Calculated properties

Task: estimate the DFT-r2SCAN result for Tl3Mn4F13 [I4/mmm].
Answer: net magnetic moment μ 0.0 Bohr magnetons per atom